crystal & symmetry & case & theory & remark & result \\
\hline
MnPtPdNi5 & Pmmm & - & PBEsol & - & energy of formation 0.0 eV/atom \\
SbBN$_2$ & P$\bar{6}$m2, hexagonal & - & LDA & - & volume 12 Å³/atom \\
Ni2PtPd & Pmmm & - & revPBE & - & net moment 0.5 μB/atom \\
GaInSc$_2$O$_6$ & P1, triclinic & ordered P1 structure with 50% unlike-atom pairs & SevenNet-0 (machine-learned potential) & doubtful: the cells may differ in a second way, such as a distortion that only some of them made, so their differences needn't come from the stated change & energy relative to the Cm order with 29% unlike pairs -6.562 meV/atom \\